Calculated properties

With r2SCAN+rVV10, we obtain for the reaction Al-O + H2 → Al-H + H-O of one molecule with one Al-O bond in amorphous Al3O3N (at one 1.84 Å bond picked as typical, with the attacked Al bonded to 3 O and 1 N, and the leaving O to 3 Al at angles of 112° and 141° to the bond) (remark: this method missed its lab check on reaction energies; a learned potential made the glass; other bonds change too; the search is unsure in glasses with a metal; the molecule falls apart with no barrier) an E(product) − E(empty glass) − E(free molecule) of 1.92 eV. Calculations on Si substituting for Ta in amorphous TaB2 (site average) with RPBE on r2SCAN geometries (remark: not checked against measurements; a learned potential made the glass; sites were chosen for an easy hop of the host's atom) yield a binding energy to a neighboring Ta vacancy (positive = attractive) of 0.18 eV and an Em into a neighbouring V_Ta of 0.53 eV. With B3LYP-D4/C-PCM, we obtain for the TS1 structure for attack of HBr on AlCl2(H2O)-SbH2 (a molecular model of AlSb) leading to Al–Sb cleavage in water (3 further explicit waters, etchant at 1 mol/L, its parts already together, direct path with no adduct; at this point: H transfer) an Al-Sb bond distance (bond to the leaving group) of 2.656 Å and an imaginary frequency magnitude of 1010 cm⁻¹. With harmonic transition-state theory on rev-vdW-DF2, we obtain for AlH(CH3)2* + CuCl* -> AlH(CH3)2Cl* + Cu* on Al/Cu-terminated η2 CuAl (001) (lattice parameters b < c < a) (remark: this method missed its lab check on barriers) a log10 of the site-normalized forward rate constant in s⁻¹ at unit coverages, 200 °C of 6.4, a log10 of the site-normalized forward rate constant in s⁻¹ at unit coverages, 300 °C of 7.4, a log10 of the site-normalized forward rate constant in s⁻¹ at unit coverages, 400 °C of 8.1 and a log10 of the reverse rate constant in s⁻¹ at 300 °C, per site at unit coverages of 8.8. Calculations on the reaction H2* → 2 H* on Mo(110) precovered with 2.3 acac per nm² (1.75 nm² cell, acac: acetylacetonate) with harmonic transition-state theory on optB88-vdW//rev-vdW-DF2 (remark: the same calculation in rev-vdW-DF2 missed its lab check on clean surfaces' barriers; the layer has a lower arrangement that the search missed) yield a log10 of the forward rate constant in s⁻¹ at 200 °C of 13.0, a log10 of the forward rate constant in s⁻¹ at 300 °C of 13.1, a log10 of the forward rate constant in s⁻¹ at 400 °C of 13.1, a log10 of the reverse rate constant in s⁻¹ at 300 °C, per site at unit coverages of 6.7 and a log10 of the probability of reaction per impinging gas molecule at 300 °C, provided the layer does not block it of -0.2. With RPBE at r2SCAN's lattice, we obtain for La on Hf's site next to N on O's site in HfZrO4 (Pc) (polar orthorhombic phase, Hf and Zr in alternate (001) planes, charge +2, at a 4-fold site of O, C1 symmetry) an interatomic distance d_N–O from the defect N, averaged over 2 adjacent O atoms of 1.451 Å. Calculations on O3 on Cl/Ir(111) at an Cl precoverage of 7.8 atoms/nm² (periodic surface cell of 1.03 square nanometres) with rev-vdW-DF2 (remark: this method missed its lab check on clean surfaces; an adsorbed state may be short-lived; only a state on top of the layer, and a chemisorbed one may have been missed; it may split as it lands; the search may have missed a lower arrangement of the layer) yield an adsorption energy, with more negative values meaning stronger binding of -0.24 eV. Calculations on a hafnium–magnesium defect pair (HfAl–MgAl) in theta-Al2O3 (charge -1, spin 1/2, on the Al site with 6 O at a mean 1.93 Å and the Al site with 6 O at a mean 1.93 Å, about C1 symmetry, nucleus: Al with 6 O at 1.82 to 1.94 Å, 3.04 Å from the atom with the most spin) with PBEsol on HSE06 geometries (remark: the isotropic part lacks core polarization) yield an isotropic ²⁷Al HFCC of 84.9 MHz and a ²⁷Al anisotropic hyperfine constant b (A∥ = a + 2b) of 1.55 MHz.